At the rev-vdW-DF2 level, SiHF adsorbed on W(110) shows a minimum adsorbate–surface Si–W distance of 2.45 Å, a minimum adsorbate–surface H–W distance of 1.83 Å, a length of the F–Si bond in the adsorbed state of 1.61 Å and a length of the Si–H bond in the adsorbed state of 1.74 Å.